Computed values

With r2SCAN, we obtain for Cl substituting for S (site 1 of 4) in Cd5S4Se [Cm] (1 in 12) (remark: doubtful: the moment doesn't fit the electron count, so bands are partly filled on this k-mesh) a net spin moment of the cell of 0.749 μB and a largest spin moment on one atom of 0.034 μB. Calculations on orthorhombic GeO₄Ti [Cmmm] with LDA (remark: doubtful: it includes the strain energy of another functional's geometry) yield a formation energy of -2.66 eV per atom. With PBEsol, we obtain for CoAl7 [P2/m] (remark: without LO-TO splitting) a highest zone-center phonon frequency of 409 cm⁻¹. Calculations on monoclinic Mg₂O₈Sn₃ [C2/m] with PBEsol yield a lattice constant a of 10.04 Å, a lattice constant b of 6.140 Å, a lattice constant c of 5.367 Å, a density of 5.440 g/cm³, a mean distance to the nearest neighbour of 2.043 Å and a β of the conventional cell of 100.6 °. Calculations on rhombohedral AlN₅Sc₂Y₂ [R3m] with PET-OMat-S (machine-learned potential) yield a bulk modulus of 179 GPa. With rev-vdW-DF2, we obtain for cubic Pb₄STe₃ [Pm3̄m] a shear modulus (Hill average) of 24.95 GPa, a Young's modulus (Hill average) of 62.46 GPa, a Poisson's ratio (Hill average) of 0.252, a longitudinal speed of sound in a polycrystal of 3.154 km/s, a transverse speed of sound in a polycrystal of 1.816 km/s and an elastic Debye temperature of 185.1 K. Calculations on the (010) facet of monoclinic IrTe₂ (iridium ditelluride) [C2/m] (film 8.0 angstroms in thickness) with PBEsol yield a surface energy of 1.12 J/m². Calculations on a Ni dopant on a Co site in CaF2-type cobalt disilicide (1 out of 8) with PBE yield a lattice constant a of 5.364 Å, a mean distance from the doped site to its 8 nearest neighbours of 2.348 Å and a change in volume per atom of 0.337 %.